{"compound": "[Ga(CH3S)(H2O)5]2+ cation in aqueous media", "system": "octahedral, singlet, ligand bound by 1 thiol S; ligand, in any protonation state: methanethiolate", "method": "ωB97M-V/SMD//B3LYP-D4 with no outer waters", "Wiberg bond order from Ga to the ligand's thiol S": 0.91, "lowest Ga–O(H2O) WBI": 0.35, "largest Ga–O(water) Wiberg bond index": 0.36}